Simulation summary

We ran r2SCAN+rVV10 on Ru$_2$Si(001)/Ti$_2$AlC(0001) and found that its work per unit area to separate the interface into two free surfaces is 5.01 J m⁻², its shortest interatomic distance across the interface is 2.42 Å and its Φ(film) − Φ(substrate) is -0.12 eV.